Simulation summary

PBE gives LaBiAl2O6 (space group #155) ((0001) plane strained biaxially by +0.75%) a strain normal to the (0001) plane of -0.356 %.

PBEsol predicts that Pb5SSe2Te2 (space group #160) ((0001) plane strained biaxially by +1.2%) has a strain normal to the (0001) plane of -1.328 %.